r2SCAN + SOC run on LaFe5As3 (Cmcm) finished: La orbital magnetic moment (spin quantization axis along a) = -0.018 μ_B, orbital contribution to the La magnetic moment with spins oriented along the c axis = -0.015 μ_B
r2SCAN+rVV10 run on monoclinic IrCuRbCl6 (C2), 193Ir Mössbauer parameters finished: quadrupole splitting (QS) at the Ir site = 0.66 mm/s, EFG tensor eigenvalue V_zz for Ir = 3.90 ×10²¹ V/m², Ir-site field-gradient asymmetry parameter = 0.77
r²SCAN run on tetragonal ZnAuLa6 (I4/mmm), 197Au Mössbauer parameters finished: quadrupole splitting (QS) at the Au site = -0.91 mm/s, EFG tensor eigenvalue V_zz for Au = -8.60 ×10²¹ V/m², Au-site field-gradient asymmetry parameter = 0.00
r2SCAN + SOC run on orthorhombic Th2MnN3 (Immm) finished: orbital contribution to the Mn magnetic moment with spins oriented along the c axis = 0.028 μ_B